Computed values

We ran r2SCAN+rVV10 on an M-phase (P21/c) HfO₂ (1̄11) film with 6 layers of metal ions and vacuum on both sides (2×1 cell, bare) (remark: this method missed its lab check) and found that its cation interlayer relaxation Δd_1,2 vs. bulk (counted from the surface inward, top and bottom averaged) is 0.5 %, its cation interlayer relaxation Δd_2,3 vs. bulk (counted from the surface inward, top and bottom averaged) is 0.1 % and its cation interlayer relaxation Δd_3,4 vs. bulk (counted from the surface inward, top and bottom averaged) is 0.1 %.
When an In atom (neighbours O at 2.05, 2.08, 2.19, 2.19 and 2.20 Å; nearest metal Zn at 3.03 Å; 4.69 Å from the defect) at an O vacancy (charge +1; the missing O was bonded to 2 Ga and 1 Zn; nearest metals Ga at 1.8 Å, Zn at 2.1 Å, Ga at 2.5 Å, In at 3.4 Å and In at 3.7 Å) in amorphous InGaZnO4 of low density (5.24 g/cm³) is calculated with LAK on r2SCAN geometries (remark: not checked against measurements; a learned potential made the glass; the isotropic part lacks core polarization; this form is never the stable one in HSE06), the isotropic ¹¹⁵In HFCC is 29.1 MHz, the A_min(¹¹⁵In) (hyperfine principal value of smallest magnitude) is 27.7 MHz, the principal ¹¹⁵In hyperfine coupling constant of intermediate magnitude is 28.4 MHz and the A_max(¹¹⁵In) (hyperfine principal value of largest magnitude) is 31.0 MHz.
We ran transition-state theory on optB88-vdW//r2SCAN+rVV10 on the reaction Hf(NMe2)4 → Hf(NMe2)3* + NMe2* (Hf(NMe2)4 = tetrakis(dimethylamido)hafnium) at a full inhibitor layer of acetylacetone (enol) (bound by Hacac → C5H7O2* + ½ H2; 2.5 per nm²), less one molecule per cell, on Ru (0001), bare (1.57 nm² cell, gas at 10 Pa) (remark: not checked against measurements; from a constrained structure, not a true saddle; other bonds change too; the inhibitors move aside, over an unknown barrier; the product can fall back, so it assumes a further step that takes 1 s; with estimated vibrations) and found that its log10 of net reaction events per site per second at 150 °C, disregarding competing reactions is -19.0, its log10 of net reaction events per site per second at 250 °C, disregarding competing reactions is -19.2 and its log10 of net reaction events per site per second at 350 °C, disregarding competing reactions is -19.3.
We ran r2SCAN ΔSCF on r2SCAN+rVV10 geometries on a Si atom (in C5H15N2Si; bonded to 2 N and C, and to O of the surface) of the adsorbed product of the step O-H* + SiMe2(NMe2)2 → O-SiMe(NMe2)2* + CH4 on amorphous SiO2 with 4.1 OH per nm² (coverage 0.69 per nm²) (remark: not checked against measurements; one small patch, and a learned potential made the glass; the surface is metastable, as it has a lower form; the product may have lower forms) and found that its change in Si 2p3/2 binding energy from that of Si bonded to 2 N and 2 C in bis(dimethylamino)dimethylsilane (BDMADMS) vapour is 1.11 eV, its initial-state part of the Si 2p3/2 shift (relative to Si bonded to 2 N and 2 C in gaseous SiMe2(NMe2)2) is 1.59 eV and its final-state (screening) part of the Si 2p3/2 shift (relative to Si bonded to 2 N and 2 C in gaseous SiMe2(NMe2)2) is -0.48 eV.